Computed values

MoSe2 (molybdenum diselenide), sheet, bilayer, 180° twist, Se above a hollow site by r2SCAN+rVV10 → ionisation energy 5.30 eV
WS2 (tungsten disulfide), sheet, 2L, θ = 180°, S atop W by HSE06@PBE → ionisation energy 5.48 eV
PbHgTe2, sheet, two layers, parallel, Te over Hg by hybrid DFT (HSE06) (remark: doubtful: the k-mesh, or the interpolation on it, may be too coarse) → ionisation energy 5.22 eV
BiSbSe2Te, sheet, 2L, θ = 180°, Se atop Te by PBE+D3(BJ) → ionisation energy 5.30 eV
CdBr2 (cadmium bromide), sheet, bilayer, 0° twist, Br over deeper-lying Br by PBE+D3 → ionisation energy 7.18 eV
SnSSe, sheet by PBE+D3(BJ) (remark: doubtful) → ionisation energy 5.97 eV
BiSbTe3, sheet, two monolayers stacked with a 180° twist, tellurium above tellurium by DFT-LDA → ionisation energy 5.19 eV
InS (indium monosulfide), sheet, two monolayers in the same orientation, sulfur above sulfur by vdW-DF-cx → ionisation energy 6.08 eV
MoTe2 (molybdenum ditelluride), sheet, 2L, parallel, top-layer Te over bottom-layer Mo by optB86b-vdW (remark: doubtful) → ionisation energy 5.05 eV
Bi2Te3 (bismuth telluride), sheet, bilayer, 0° twist, Te over deeper-lying Te by DFT-LDA → ionisation energy 5.19 eV
CdCl2 (cadmium chloride), sheet, 2L, parallel, top-layer Cl over bottom-layer Cd by rev-vdW-DF2 → ionisation energy 8.12 eV
SnBiSbTe4, sheet, two layers, turned 180°, Te over a deeper Te by DFT (r2SCAN) (remark: doubtful) → ionisation energy 4.90 eV
SnZnTe2, sheet, two layers, turned 180°, Te over Te by PBEsol+D3(BJ) (remark: doubtful) → ionisation energy 5.68 eV
BN (boron nitride), sheet by DFT-LDA → ionisation energy 6.15 eV
HfSe2 (hafnium diselenide), sheet, bilayer, 0° twist, Se over deeper-lying Se by DFT-LDA → ionisation energy 5.53 eV
InSe (indium monoselenide), sheet, bilayer, 180° twist, Se above a hollow site by PBE+D3 → ionisation energy 5.60 eV
WSeTe, sheet, two layers, turned 180°, Se over a hollow by LAK (remark: doubtful) → ionisation energy 3.79 eV
Bi2SeTe2, sheet, 2L, parallel, top-layer Te over bottom-layer Bi by HSEsol (remark: doubtful) → ionisation energy 6.21 eV
MoSTe, sheet by PBE+D3(BJ) (remark: doubtful) → ionisation energy 5.94 eV
Bi2S3, sheet, two layers, parallel, S over Bi by HSE06+D3(BJ) → ionisation energy 6.54 eV
WSe2 (tungsten diselenide), sheet, two monolayers stacked with a 180° twist, selenium above selenium by DFT-LDA → ionisation energy 5.37 eV
SnS2 (tin disulfide), sheet, two monolayers stacked with a 180° twist, sulfur above sulfur by r2SCAN+rVV10 → ionisation energy 7.07 eV
Ga2SeS, sheet, two layers, turned 180°, Se over S by PBE+D3(BJ) (remark: doubtful) → ionisation energy 6.09 eV
InGaSTe, sheet, bilayer, 180° twist, S above a hollow site by DFT-LDA (remark: doubtful) → ionisation energy 4.96 eV